First-principles data

Task: estimate the r2SCAN result for Mg3In [I4/mmm].
Answer: indium 5s occupation number per atom 1.7, band center ε_5s − EF of occupied In states -5.67 eV, indium 5p occupation number per atom 3.6 and band center ε_5p − EF of occupied In states -2.63 eV

Q: What does r2SCAN+rVV10 give for K3Cu3Nb2Se8 [C2/c]?
A: The hole effective mass along [010] is 0.92 m_0, the effective mass of holes at 3° to the ab-plane normal is 12 m_0 and the hole effective mass at 3° from the a axis is 18 m_0.

Q: What does r2SCAN give for Gd3GaS6 [Cmc21]?
A: The a-axis electron effective mass is 1.1 m_0, the electron effective mass along the c axis is 3.0 m_0 and the me*[010] is 3.1 m_0.

Q: What does r2SCAN give for Er2MgGe2 [P4/mbm]?
A: The ε′(633 nm) is 12 and the ε″(633 nm) is 19.

Q: What does r2SCAN give for Hf8C2O [C2/m]?
A: The N(EF) with SOC is 0.37 per eV per atom and the cohesive energy with SOC is 6.90 eV atom⁻¹.

Q: What does r2SCAN+U+rVV10 give for FeSbO2Br [P21]?
A: The Weiss temperature θW is -12 K.

Task: estimate the r2SCAN+U+rVV10 result for CuFeCl5 [P-1].
Answer: enthalpy of formation -0.8 eV atom⁻¹

Q: What does r2SCAN give for Cs2CaP4O12 [I-4]?
A: The minimum P–O interatomic distance is 1.48 Å, the minimum Ca–O interatomic distance is 2.50 Å and the minimum Cs–O interatomic distance is 2.94 Å.

Task: estimate the r2SCAN result for Sr2ZnTeS5 [Cmc21].
Answer: E above hull 52 meV per atom, cohesive energy 3.73 eV atom⁻¹, ρ 4.08 g cm⁻³ and formation energy per atom including spin-orbit coupling -1.268 eV atom⁻¹

Task: estimate the r2SCAN result for Sc9HfIn2 [P4/mmm].
Answer: mean Sc Bader volume 17.0 Å^3, mean Hf Bader volume 45.4 Å^3 and mean In Bader volume 40.5 Å^3

Task: estimate the r2SCAN result for La2AgGa7 [P4mm].
Answer: ε′(633 nm) -5.0 and ε″(633 nm) 27

Task: estimate the r2SCAN+rVV10 result for BaTaSe3 [P21/c].
Answer: principal component of the electric field gradient at the barium site 8.85 ×10²¹ V/m², Ba quadrupolar asymmetry parameter ηQ 0.84, modulus of the barium nuclear quadrupole coupling e²Qq/h 50.5 MHz, highest ν_NQR(Ba) 28.1 MHz, principal component of the electric field gradient at the tantalum site -12.7 ×10²¹ V/m² and Ta quadrupolar asymmetry parameter ηQ 0.85

Q: What does HSE06 give for Li3PdNp2S6 [C2/m]?
A: The theoretical minimum vertical gap between the valence and conduction bands is 1.45 eV.

Task: estimate the r2SCAN result for Ca2Ni4InGe3 [P-4m2].
Answer: maximum ρλ over the transport axes 20.8 ×10⁻¹⁶ Ω m²

Task: estimate the r2SCAN result for Mn5S6 [P-31c].
Answer: mean Mn Bader volume 10.6 Å^3 and mean S Bader volume 23.6 Å^3

Task: estimate the r2SCAN result for Hf2Rh3In2 [R-3m].
Answer: unscreened plasma energy of the conduction electrons 3.54 eV, unscreened plasma energy (minimum over polarisation directions) 3.30 eV, lowest volume plasmon energy Ep 12.65 eV, percentage of solar radiation absorbed by an opaque slab 50 %, visible light transmittance of a 10 nm film 25 % and energy width ΔE of the hyperbolic window 0.00 eV